* WS2, two-dimensional structure, bilayer, 0° twist, S atop S: DFT-LDA calculated smallest direct gap 1.892 eV
* Ga2TeSe, two-dimensional structure, double layer, interlayer rotation 180°, Se at the Ga top site: HSE06@PBE calculated smallest direct gap 1.597 eV
* WSeTe, two-dimensional structure, two monolayers stacked with a 180° twist, tellurium over hollow sites: PBE+D3(BJ) calculated smallest direct gap 0.969 eV
* SnSSe, two-dimensional structure: HSE03 calculated smallest direct gap 1.931 eV
* SnS2, two-dimensional structure: DFT-LDA calculated smallest direct gap 1.668 eV
* WSTe, two-dimensional structure, two monolayers stacked with a 180° twist, sulfur over hollow sites: PBE+D3(BJ) calculated smallest direct gap 0.552 eV
* Sb2Se2Te, two-dimensional structure, two monolayers in the same orientation, selenium above tellurium: PBE+D3(BJ) calculated smallest direct gap 0.523 eV
* InGaTe2, sheet: PBE0+D3(BJ)-ATM calculated smallest direct gap 2.830 eV
* Bi2S3, sheet: PBEsol+D3(BJ) calculated smallest direct gap 1.460 eV
* MoSeTe, two-dimensional structure, double layer, interlayer rotation 180°, Te at the Mo top site: HSE06@PBE calculated smallest direct gap 1.424 eV
* CdCl2, two-dimensional structure, 180°-twisted bilayer, Cl-on-Cl stacking: PBEsol+D3 calculated smallest direct gap 3.728 eV
* Bi2Te3, two-dimensional structure: PBE+D3(BJ) calculated smallest direct gap 1.272 eV
* GaSe, sheet, two layers, parallel, Se over Se: hybrid DFT (HSE06) calculated smallest direct gap 2.722 eV
* HfSe2, two-dimensional structure, bilayer, 0° twist, Se atop Se: revTPSS calculated smallest direct gap 1.494 eV
* PtSe2, two-dimensional structure, two monolayers in the same orientation, selenium above platinum: PBE+D3(BJ) calculated smallest direct gap 1.093 eV
* MoSTe, sheet: DFT-LDA calculated smallest direct gap 1.575 eV